Calculated properties

compound & symmetry & theory & cell volume per atom [Å3/atom] \\
\hline
AuCl & P4$_2$/ncm & r²SCAN+rVV10 & 24.3 \\
MgBi & P4/nmm & r2SCAN & 27.0 \\